Simulation summary

GGA-PBEsol predicts that interstitial O at the (114)[1-10] symmetric tilt grain boundary in C11b WSi2 (one solute atom per 0.82 nm²) (remark: not checked against measurements) has an E_seg at the most stable site, relative to a bulk WSi2 interstitial site (negative = bound) of -2.54 eV.